With r2SCAN+rVV10, we obtain for the scandium iridium oxide ScIrO4 (P2_1/c) a formation energy per atom of -2.09 eV per atom. With r2SCAN+D3(BJ), we obtain for tantalum incorporated on the arsenic sublattice (6-fold site) in arsenic(III) selenide (As2Se3) (C2/m) (1 in 12) a lattice parameter a of 13.57 Å, a cell length b of 3.824 Å, a length of lattice vector c of 9.444 Å, a mean dopant–neighbour distance over the 6 closest atoms of 2.593 Å and a relative change in mean atomic volume of 1.288 %. With PET-OMat-S (machine-learned potential), we obtain for the (110) facet of Ta8Co intermetallic (I4/mmm) (6.8 Å film) a surface energy γ of 2.46 J/m2. With r2SCAN+SOC, we obtain for a neutral lanthanum self-interstitial in LaPd4Zn intermetallic (Cmmm) (36-atom cell) an electronic density of states near the Fermi level (within about 0.4 eV) of 0.367 states/eV per atom. With DFT (PBEsol), we obtain for the (110) facet of Mg3VRh4 intermetallic (P4/mmm) (6.5 Å film) an electronic density of states near the Fermi level (within about 0.2 eV) of 0.841 states/eV per atom and a maximum spin magnetic moment on a single atom of 0.000 μB. With HSE06 hybrid DFT, we obtain for the (001) facet of scandium iron telluride Sc4FeTe (C2/c) (5.1 Å film) a work function Φ of 3.13 eV. Calculations on hafnium incorporated on the lead sublattice in β-plumbous oxide (1 in 16) with HSE06 hybrid DFT yield a calculated maximum gap around the Fermi energy of 1.842 eV and a calculated E_gap (HOMO-LUMO) of 0.837 eV. As measured, undoped PbO (massicot (β), Pbcm) has a band gap of 2.8 eV (approximate value). Calculations on cadmium incorporated on the copper sublattice in silver copper oxide AgCuO2 (P6_3/mmc) (1 in 8) with r2SCAN meta-GGA yield an electronic density of states near the Fermi level (within about 0.4 eV) of 0.260 states/eV per atom, a spin polarization ratio near the Fermi energy of 17.80 %, a net spin magnetisation per cell of 14.63 μB and a maximum spin magnetic moment on a single atom of 0.973 μB. Calculations on the (110) facet of Nb2IrPd intermetallic (P4/mmm) (6.0 Å film) with DFT-LDA (remark: doubtful: it includes the strain energy of another functional's geometry) yield a surface energy γ of 2.89 J/m2. With DFT (PBEsol), we obtain for the (010) facet of gold gallium telluride Au2GaTe3 (Cc) (6.6 Å film) an electronic density of states near the Fermi level (within about 0.2 eV) of 0.481 states/eV per atom. With HSE06+D3, we obtain for a 2D sheet of magnesium aluminum selenide MgAl2Se4 (R-3m) (1 layer) a calculated minimum direct band gap of 2.316 eV and a harmonic average of the effective mass of holes over crystal directions of 0.567 m0. With DFT (PBEsol), we obtain for the (110) facet of BeSiSb2 (I-42d) (6.1 Å film) a surface energy γ of 0.81 J/m2. With rVV10, we obtain for a sheet of In2TeS (R3m) (3 layers) (remark: doubtful) an EA of 5.85 eV. With PET-MAD-S 1.6 (machine-learned potential), we obtain for the (0001) facet of silver zirconium chloride Ag2ZrCl6 (R-3) (11.7 Å film) a surface energy γ of 0.03 J/m2. Calculations on the (100) facet of cesium copper manganese chloride Cs2CuMnCl6 (I4/mmm) (14.4 Å film) with DFT (PBEsol) yield a work function Φ of 5.76 eV. With r2SCAN+SOC, we obtain for Nb4SiBi2 (I4/mcm) an electronic density of states near the Fermi level (within about 0.4 eV) of 0.558 states/eV per atom.